1. Sr2Au4ZnAl3 (P-4m2), Ag substituting for Au (site 2 of 3), 5% Ag: DFT-PBEsol D(E) averaged from about 0.4 eV below to about 0.4 eV above E_F 0.489 states/eV per atom
2. V3Mo8 (C2/m), (100) surface, 9.4 Å film: DFT-HSE06 calculated energy band gap 0.0 eV
3. GaRh₈Y₃ (Cm, #8), neutral vacancy on the yttrium sublattice (next to 3 Ga, 12 Rh and 1 Y), 36-atom cell, from the pure elements: SG4 (remark: doubtful: it includes the strain energy of another functional's geometry) defect formation enthalpy ΔH_f 3.6 eV
4. AgCu4 (P4/nmm), (100) surface, 10.8 Å film: DFT-PBEsol average nearest-neighbour interatomic distance 2.486 Å, film thickness t from the outermost nuclear positions 9.771 Å, minimum distance between any two atoms 2.402 Å
5. Ga₂Ca₄N (I4₁/amd, #141), (1 0 1) facet, 9.3 Å film: DFT-PBEsol D(E) averaged from about 0.2 eV below to about 0.2 eV above E_F 0.387 states/eV per atom
6. Co₆NbTi₅ (C2/m, #12), iridium dopant on a cobalt site (next to 5 Co, 2 Nb and 6 Ti), 1 in 12: DFT-r2SCAN substitution energy -1.3 eV
7. InGa4P5 (R3m), neutral P vacancy (site 5 of 5), 30-atom cell: DFT-PBEsol average outward movement of the atoms coordinating the defect site -0.188 Å, largest displacement magnitude among host-lattice atoms 0.787 Å
8. two-layer pseudowollastonite (CaSiO₃) (C2/c, #15), platinum dopant on a silicon site (site 1 of 2), 1 in 6: DFT-HSE06 calculated maximum bandgap in the neighbourhood of the Fermi energy 2.306 eV, calculated energy gap between occupied and unoccupied states 1.813 eV, total spin moment m_s of the cell 2 Bohr magnetons, maximum local spin moment 0.770 Bohr magnetons